First-principles data

Q: What does HSE06 give for the (100) surface of SrTiO₃ (space group P2₁/m) (5.4 Å film)?
A: The conduction band minimum below the vacuum level is 1.36 eV.
When SrTiO3 (Pm-3m) is measured, the electron affinity is 3.9 eV.

Q: What does HSE06 give for the (001) surface of VOF (space group P4₁2₁2) (4.6 Å film)?
A: The conduction band minimum below the vacuum level is 2.92 eV.

Q: What does PBEsol give for the (100) surface of K₂NaNbSe₄ (space group I4̄2m) (12.0 Å film)?
A: The conduction band minimum below the vacuum level is 4.00 eV.

Task: estimate the r²SCAN result for the (112̄0) surface of Rb₂MgFeH₆ (space group P3̄m1) (9.0 Å film).
Answer: conduction band minimum below the vacuum level 1.74 eV